Simulation summary

Compound	Space group	System	Method	Remark	Result
HgIn2Se4	I-4	-	GGA-PBE	-	hole conductivity effective mass (directional harmonic mean) 0.217 m₀
AlIn3P2As2	Cm, #8	+1% isotropic strain within the (001) plane	GGA-PBEsol	-	hole conductivity effective mass (directional harmonic mean) 0.107 m₀; E_strained − E_unstrained 1.644 meV per atom; average in-plane stress (tensile positive) 1.044 GPa
ZnCd2BeSe4	Pm, #6	+0.75% isotropic strain within the (100) plane	GGA-PBE	-	hole conductivity effective mass (directional harmonic mean) 0.280 m₀; E_strained − E_unstrained 0.696 meV per atom; average in-plane stress (tensile positive) 0.677 GPa
Ga3PO7	R3m	+1% biaxial strain in the (0001) plane	GGA-PBE	-	hole conductivity effective mass (directional harmonic mean) 3.175 m₀
zinc-blende GeC	F-43m	+1% biaxial strain in the (001) plane	LDA	-	hole conductivity effective mass (directional harmonic mean) 0.369 m₀; E_strained − E_unstrained 2.720 meV per atom; average in-plane stress (tensile positive) 3.620 GPa
AlSc3O6	Cm, #8	-	GGA-PBEsol	-	hole conductivity effective mass (directional harmonic mean) 2.281 m₀
InHF2	P4/mmm	-1.6% biaxial strain in the (001) plane	PBEsol+D3(BJ)	-	hole conductivity effective mass (directional harmonic mean) 0.554 m₀; E_strained − E_unstrained 7.779 meV per atom; average in-plane stress (tensile positive) -4.579 GPa
SnGe2N4	Imma, #74	-2% isotropic strain within the (001) plane	GGA-PBE	doubtful	hole conductivity effective mass (directional harmonic mean) 1.143 m₀